First-principles data

When WMo₃Te₈ in Pmm2 (+1.6% (010) biaxial strain) is calculated with rev-vdW-DF2 (remark: doubtful), the electron effective mass is 0.55 m_e.
We ran DFT-LDA on CaMnF2I2 in R-3m (remark: doubtful) and found that its electron effective mass is 2.95 m_e.